| Formula | System | Theory | Remark | Reactant Ead (negative for exothermic adsorption) [eV] | Reaction energy from separated reactants to separated products [eV] | net energy change for adsorption plus surface reaction, starting from separated reactants and excluding product desorption [eV] | Volatile by-product desorption energy [eV] |
|---|---|---|---|---|---|---|---|
| hydroxylated α-cristobalite SiO2(101) (single silanols, 4.9 OH/nm²) | reaction O-Sn(NMe2)3* + H2S → O-Sn(NMe2)2(SH)* + HNMe2 (co-reactant's ligand exchange; following O-H* + Sn(NMe2)4 → O-Sn(NMe2)3* + HNMe2; the grafted Sn is bonded to one O of the surface), A_cell = 1.63 nm² | HSE06-D3(BJ)//r2SCAN+rVV10 | not checked against measurements | -0.57 | -0.72 | -0.74 | 0.02 |